Simulation summary

Compound & Symmetry & Functional & ΔHf [eV atom⁻¹] \\
\hline
Sr4CrTaO8 & Cmmm & r2SCAN+U & -3.18 \\
monoclinic NaNbS6 & Cc & r2SCAN meta-GGA & -0.77 \\
rhombohedral BiInTe2 & R3m & r2SCAN+rVV10 & -0.24 \\
rhombohedral B13C2 & - & r2SCAN meta-GGA & -0.09 \\